Calculated properties

Task: estimate the revPBE result for a neutral Ta vacancy in ZrTaN2 (space group P-6m2) (36-atom cell).
Answer: electronic density of states near the Fermi level (within about 0.4 eV) 0.350 states/eV per atom

Q: What does PBEsol+D3(BJ) give for Al substituting for Ge (next to 3 Ge and 1 Si) in Ge3Si2C (space group P3m1) (1 in 12)?
A: The electronic density of states near the Fermi level (within about 0.4 eV) is 0.124 states/eV per atom.

Task: estimate the DFT (PBEsol) result for Zn substituting for Ga (5-fold site) in YPtGa3 (space group I-4m2) (1 in 15).
Answer: electronic density of states near the Fermi level (within about 0.4 eV) 0.424 states/eV per atom

Task: estimate the r2SCAN meta-GGA result for AlLi (space group I41/amd) (under -0.75% of biaxial strain in the (001) plane) (remark: doubtful: the k-mesh, or the interpolation on it, may be too coarse).
Answer: electronic density of states near the Fermi level (within about 0.4 eV) 0.133 states/eV per atom

Q: What does DFT (PBEsol) give for ZrPd4Si (space group P-6)?
A: The electronic density of states near the Fermi level (within about 0.4 eV) is 0.413 states/eV per atom.

Q: What does DFT (PBE) give for Nb substituting for Ti (NbTi) in B11 AuTi (1 in 16)?
A: The electronic density of states near the Fermi level (within about 0.4 eV) is 0.626 states/eV per atom.

Q: What does DFT (PBE) give for AuNi (space group R-3m) (remark: doubtful)?
A: The electronic density of states near the Fermi level (within about 0.4 eV) is 1.136 states/eV per atom and the spin polarization near the Fermi level is -51.48 %.

Task: estimate the r2SCAN+rVV10 result for a neutral C-on-S antisite in Zr2CS MAX phase (space group P63/mmc) (32-atom cell).
Answer: electronic density of states near the Fermi level (within about 0.4 eV) 0.223 states/eV per atom

Q: What does SCAN give for HfTiCN (space group P4/mmm)?
A: The electronic density of states near the Fermi level (within about 0.4 eV) is 0.288 states/eV per atom.

Task: estimate the DFT (PBE) result for S substituting for N (SN) in Ti3CN2 (space group P-3m1) (1 in 8).
Answer: electronic density of states near the Fermi level (within about 0.4 eV) 0.383 states/eV per atom

Task: estimate the r2SCAN meta-GGA result for ZrMoTe4 (space group P21/m).
Answer: electronic density of states near the Fermi level (within about 0.4 eV) 0.365 states/eV per atom

Q: What does r2SCAN meta-GGA give for As substituting for P (AsP) (next to 2 Mo and 4 Ta) in MoWTa2P4 (space group Cm) (25% As)?
A: The electronic density of states near the Fermi level (within about 0.4 eV) is 0.409 states/eV per atom.

Q: What does LAK give for Ag substituting for Ti (AgTi) in ordered Hf0.5Ti0.5B2 (space group P6/mmm) (1 in 4)?
A: The electronic density of states near the Fermi level (within about 0.4 eV) is 0.149 states/eV per atom.

Q: What does DFT (PBEsol) give for Al substituting for Sn (site 1 of 3) in SnSi3 (space group Cm) (11.1% Al)?
A: The electronic density of states near the Fermi level (within about 0.4 eV) is 0.100 states/eV per atom.

Q: What does LAK give for ZrNi2 (space group Fd-3m)?
A: The electronic density of states near the Fermi level (within about 0.4 eV) is 0.869 states/eV per atom.

Task: estimate the r2SCAN meta-GGA result for O substituting for N (next to 6 Nb) in TaNb3N4 (space group P-6m2) (25% O).
Answer: electronic density of states near the Fermi level (within about 0.4 eV) 0.327 states/eV per atom

Task: estimate the DFT (PBE) result for Cr3Si-type AlMo3.
Answer: electronic density of states near the Fermi level (within about 0.4 eV) 0.450 states/eV per atom

Q: What does r2SCAN meta-GGA give for MoW5 (space group Cmmm)?
A: The electronic density of states near the Fermi level (within about 0.4 eV) is 0.448 states/eV per atom.

Q: What does DFT (PBEsol) give for Br substituting for S (site 2 of 2) in In2S2Se (space group Cc) (12.5% Br) (remark: doubtful)?
A: The electronic density of states near the Fermi level (within about 0.4 eV) is 0.184 states/eV per atom.

Task: estimate the rVV10 result for romarchite (SnO).
Answer: electronic density of states near the Fermi level (within about 0.4 eV) 0.030 states/eV per atom

Task: estimate the r2SCAN meta-GGA result for AlGaNAs (space group P3m1).
Answer: electronic density of states near the Fermi level (within about 0.4 eV) 0.068 states/eV per atom

Task: estimate the DFT (PBEsol) result for W substituting for Ta (WTa) in TaNb2TiC4 (space group P2/m) (1 in 4).
Answer: electronic density of states near the Fermi level (within about 0.4 eV) 0.340 states/eV per atom

Task: estimate the r2SCAN meta-GGA result for Nb2CN (space group P-6m2).
Answer: electronic density of states near the Fermi level (within about 0.4 eV) 0.478 states/eV per atom

Task: estimate the r2SCAN+D3(BJ) result for AcH2 (space group Fm-3m).
Answer: electronic density of states near the Fermi level (within about 0.4 eV) 0.271 states/eV per atom